Calculated properties

[HSE06 hybrid DFT] germanium, Mo substitutional, M_tot = 2 μ_B at q = 0, M_tot = 1 μ_B at q = -1 (remark: the spin is unsure): generalised configuration coordinate offset ΔQ between the 0 and -1 charge states = 1.16 amu^½ Å, peak atomic displacement for the 0/-1 charge-state pair = 0.05 Å
[optB88-vdW//rev-vdW-DF2] SiH₄ adsorbed on the Si-terminated (112) surface of tetragonal MoSi₂ (remark: the same calculation in rev-vdW-DF2 missed its lab check on binding energies): harmonic Gibbs free energy of adsorption at 10 Pa and 200 °C = 0.64 eV, harmonic Gibbs free energy of adsorption at 10 Pa and 300 °C = 0.82 eV, harmonic Gibbs free energy of adsorption at 10 Pa and 400 °C = 0.99 eV